With DFT (r2SCAN), we obtain for intermetallic AgIn6Bi (P4/mmm) a calculated band gap E_g of 0.0 eV.
Calculations on Pb4Se5Sn2Te (P3m1) (under an applied pressure of 6 GPa) with hybrid DFT (HSE06) yield a calculated band gap E_g of 0.2 eV.